Simulation summary

Si substituting for W at the (211) twin boundary in C11b WSi$_{2}$, 0.85 nm² per antisite atom by r²SCAN (remark: not checked against measurements) -> impurity segregation energy at the most favourable site with respect to a substitutional lattice site in bulk WSi$_{2}$ (negative = exothermic) -2.57 eV